Calculated properties

formula; space group; functional; ΔE_mix vs. Pm-3n Mo3Si and Pm-3n W3Si [meV/atom]
Mo3W3Si2; R32; RPA@r2SCAN; -7.410